First-principles data

orthorhombic La$_{3}$GaO$_{6}$ (#36) / DFT (r2SCAN) / root-mean-square displacement of La along one axis at 0 K: 0.033 angstrom / root-mean-square displacement of Ga along one axis at 0 K: 0.038 angstrom / root-mean-square displacement of O along one axis at 0 K: 0.059 angstrom
PbF2 (Fm-3m) / DFT (r2SCAN) / root-mean-square displacement of Pb along one axis at 0 K: 0.036 angstrom / root-mean-square displacement of F along one axis at 0 K: 0.074 angstrom
tetragonal SrGaAlTe$_{4}$ (#125) / r2SCAN+rVV10 / root-mean-square displacement of Sr along one axis at 0 K: 0.050 angstrom / root-mean-square displacement of Ga along one axis at 0 K: 0.046 angstrom / root-mean-square displacement of Al along one axis at 0 K: 0.055 angstrom / root-mean-square displacement of Te along one axis at 0 K: 0.042 angstrom
Sr2SiO3Cl2 (I4/m) / DFT (r2SCAN) / root-mean-square displacement of Sr along one axis at 0 K: 0.043 angstrom / root-mean-square displacement of Si along one axis at 0 K: 0.041 angstrom / root-mean-square displacement of O along one axis at 0 K: 0.058 angstrom / root-mean-square displacement of Cl along one axis at 0 K: 0.065 angstrom
rhombohedral K$_{2}$Sm$_{2}$IrO$_{7}$ (#167) / DFT (r2SCAN) / root-mean-square displacement of K along one axis at 0 K: 0.057 angstrom / root-mean-square displacement of Sm along one axis at 0 K: 0.033 angstrom / root-mean-square displacement of Ir along one axis at 0 K: 0.027 angstrom / root-mean-square displacement of O along one axis at 0 K: 0.060 angstrom
Rb2MnTe2 (Ibam) / r2SCAN+rVV10 / root-mean-square displacement of Rb along one axis at 0 K: 0.057 angstrom / root-mean-square displacement of Mn along one axis at 0 K: 0.052 angstrom / root-mean-square displacement of Te along one axis at 0 K: 0.047 angstrom
rock-salt titanium(IV) carbide (#225) / DFT (r2SCAN) / root-mean-square displacement of Ti along one axis at 0 K: 0.035 angstrom / root-mean-square displacement of C along one axis at 0 K: 0.050 angstrom
rhombohedral CaNiF$_{6}$ (#148) / r2SCAN+U / root-mean-square displacement of Ca along one axis at 0 K: 0.055 angstrom / root-mean-square displacement of Ni along one axis at 0 K: 0.041 angstrom / root-mean-square displacement of F along one axis at 0 K: 0.070 angstrom
orthorhombic Ca$_{5}$Ge$_{2}$P$_{6}$ (#55) / DFT (r2SCAN) / root-mean-square displacement of Ca along one axis at 0 K: 0.053 angstrom / root-mean-square displacement of Ge along one axis at 0 K: 0.041 angstrom / root-mean-square displacement of P along one axis at 0 K: 0.052 angstrom
calcite-type aluminium orthoborate / DFT (r2SCAN) / root-mean-square displacement of Al along one axis at 0 K: 0.042 angstrom / root-mean-square displacement of B along one axis at 0 K: 0.048 angstrom / root-mean-square displacement of O along one axis at 0 K: 0.048 angstrom
orthorhombic dicalcium germanide / DFT (r2SCAN) / root-mean-square displacement of Ca along one axis at 0 K: 0.057 angstrom / root-mean-square displacement of Ge along one axis at 0 K: 0.047 angstrom
trirutile-type lithium hexafluorogermanate / DFT (r2SCAN) / root-mean-square displacement of Li along one axis at 0 K: 0.089 angstrom / root-mean-square displacement of Ge along one axis at 0 K: 0.037 angstrom / root-mean-square displacement of F along one axis at 0 K: 0.061 angstrom